Simulation summary

## In3Ga3P2As4 [P3m1, no. 156], under biaxial strain of +0.8% in the (11-20) plane
DFT-PBEsol results
volume per atom: 24.8 Å^3/atom

## Pt5Ga3 [Pbam, no. 55]
DFT (LDA) results
D(E) averaged from about 0.4 eV below to about 0.4 eV above EF: 0.302 states/eV per atom

## Bi4Te4SeS [P2/m, no. 10], uniaxially strained by -0.75% along [010]
rev-vdW-DF2 results
volume per atom: 32.2 Å^3/atom

## CeIr3B [Pm-3m, no. 221]
SevenNet-l3i5 (machine-learned potential) results
remark: without LO-TO splitting
highest optical phonon frequency at Γ: 342 1/cm

## RuRh2Al3 [P4/mmm, no. 123]
DFT-HSE06 results
computed E_gap: 0.00 eV

## Mg4SiGe3P2As6 [P1, no. 1], uniaxially strained by +0.75% along [001]
DFT-HSE06 results
computed E_gap: 1.88 eV

## HfV2C2 [C2/m, no. 12], ordered, space group Immm
DFT-r2SCAN results
volume per atom: 12.0 Å^3/atom

## 1T-tantalum disulfide, uniaxially strained by -0.75% along [11-20]
DFT-PBEsol results
D(E) averaged from about 0.2 eV below to about 0.2 eV above EF: 0.510 states/eV per atom
mean Fermi velocity ⟨vF⟩: 5.204 10⁵ m/s

## Rb2Cd2SbBi [P4mm]
DFT-PBEsol results
volume per atom: 34.1 Å^3/atom

## Fe4PtPd3 [C2/m, no. 12]
DFT-r2SCAN results
remark: doubtful: it includes the strain energy of another functional's geometry
E_form: -0.17 eV per atom

## BeNaAgSiSe4 [I-4], I-4 order with 33% unlike pairs
DFT-r2SCAN results
total energy with respect to the I-4 configuration with 100% unlike-atom pairs: 85.66 meV atom⁻¹

## AlB2-type niobium diboride, under biaxial strain of +1.2% in the (10-10) plane
DFT-r2SCAN results
lattice parameter c: 3.359 Å
theoretical density: 6.749 g cm⁻³
average nearest-neighbor distance ⟨dNN⟩: 2.003 Å
minimum first-shell distance around B: 1.781 Å
longest B bond length in the first coordination shell: 1.805 Å
ε⊥ (normal to the (10-10) plane): -0.583 %
experimental value: unstrained NbB2 (AlB2 type, P6/mmm): a = 3.086, c = 3.318 Å; unstrained NbB2 (hexagonal, P6/mmm): density = 6.97 g/cm³